Simulation summary

Formula	Space group	Case	Functional	Remark	Result	expt.
Pt2GeSi	Pmn21	+2% biaxial strain in the (010) plane	GGA-PBEsol	-	DOS at E_F 0.247 states/eV per atom; strain energy 8.800 meV atom⁻¹; mean in-plane normal stress in the tension-positive convention 4.220 GPa	-
WMoS4	P-6m2	-	PBE+D3(BJ)	-	m_h* (harmonic average over directions) 0.674 m₀	-
BaSr2MgSi2O8	P-3m1	-	HSE06@PBE	-	theoretical band gap 6.5 eV	-
PtNiSi2	Pmc21	+3% biaxial strain in the (100) plane, other dimensions held	GGA-PBE	-	mean nearest-neighbour distance 2.375 Å; minimum first-shell distance around Si 2.349 Å; maximum distance from Si to its first-shell neighbors 2.840 Å	-
CsPbBrCl2 perovskite	P4/mmm	+0.75% uniaxial strain along [001]	GGA-PBEsol	-	mean lateral strain ε_lat -0.077 %	-
MgZnSnO4	Imma	at 6 GPa	GLLB-SC	-	electron effective mass 0.36 m₀	-
TiVCSn	P3m1	on the lattice of GeVCSn	GGA-PBEsol	-	electronic DOS in a window of about ±0.2 eV centered on the Fermi energy 0.786 states/eV per atom; avg. Fermi velocity v_F 1.461 10⁵ m/s	-
Sr2CdOsO6	Fm-3m	-	MACE-MPA-0 (machine-learned potential)	without LO-TO splitting	highest-frequency Γ mode without LO–TO splitting 799 cm-1	-
Ga7P4As2Sb	R3m	-0.75% uniaxial strain along [0001]	GGA-PBE	-	theoretical band gap 0.0 eV	-
PdNiGe2	Pmn21	+3% uniaxial strain along [010], other dimensions held	GGA-PBE	-	electronic DOS in a window of about ±0.2 eV centered on the Fermi energy 0.294 states/eV per atom	-
ZrSnS3Se	P3m1	at 3 GPa	PBE+D3(BJ)	-	theoretical lowest direct band-gap energy E_dir 1.254 eV	-
Fe	I4/mmm	+1.2% uniaxial strain along [001]	EAM (force field)	-	highest phonon frequency at q = 0 for the cell used in the calculation 252.7 cm-1	-
Ba2TiMoO6	P4/mmm	-2.4% uniaxial strain along [110]	GGA-PBEsol	-	lattice parameter a 3.955 Å; c lattice constant 8.111 Å; crystal density 6.738 g/cm3; mean nearest-neighbour distance 2.139 Å; minimum first-shell distance around Ti 1.977 Å; maximum distance from Ti to its first-shell neighbors 2.011 Å	-
NiAl5	R-3c	-	MACE-MPA-0 (machine-learned potential)	-	minimum optical phonon frequency ω_min at the Γ point (imaginary modes negative) 42.78 cm-1	-
4H-Ge	-	+1% biaxial strain in the (0001) plane	GGA-PBEsol	-	minimum optical phonon frequency ω_min at the Γ point (imaginary modes negative) 46.20 cm-1	-
SiGe5N8	Pm	-0.8% biaxial strain in the (001) plane	r²SCAN	-	maximum distance from Si to its first-shell neighbors 1.770 Å; out-of-plane strain normal to (001) 0.595 %	-
Y2CoZn4Pb4	Pmm2	+1% biaxial strain in the (010) plane	GGA-PBE	-	electronic DOS in a window of about ±0.4 eV centered on the Fermi energy 0.506 states/eV per atom; strain energy 1.352 meV atom⁻¹; mean in-plane normal stress in the tension-positive convention 0.859 GPa	-
perovskite CsCdF3	-	-	GGA-PBE	-	electron effective mass 0.39 m₀	-
NaAgB2C2	P-3m1	-	GGA-PBEsol	-	theoretical band gap 0.0 eV	-
PbFCl-type SmOCl	-	-	r²SCAN	-	largest local magnetic moment (spin contribution) 4.865 μ_B	-
InGaS2	P-6m2	-	LDA	-	electron effective mass 0.14 m₀	-
Li2AuSb	F-43m	-	GGA-PBE	-	theoretical band gap 0.0 eV	-
CsP4F13	I-4	-	GGA-PBEsol	-	crystal density 2.592 g/cm3; mean nearest-neighbour distance 1.738 Å; mean distance between the phosphorus site and the 3 closest atoms 1.609 Å	-
rutile-type WO2	-	-	r²SCAN	doubtful: it includes the strain energy of another functional's geometry	ΔE_f -2.0 eV/atom	WO2 (P21/c): formation enthalpy = -587 kJ/mol